## zincblende AsGa, gallium-site silver, charge -1, spin 1/2, about C1 symmetry, nucleus: As with 4 Ga at 2.46 to 2.47 Å, 3.96 Å from the atom with the most spin
DD-PBE0 on HSE06 geometries results
remark: sensitive to the k-mesh; the isotropic part lacks core polarization
isotropic ⁷⁵As hyperfine coupling a: 19.8 MHz
axial ⁷⁵As hyperfine coupling b (A∥ = a + 2b): 16.5 MHz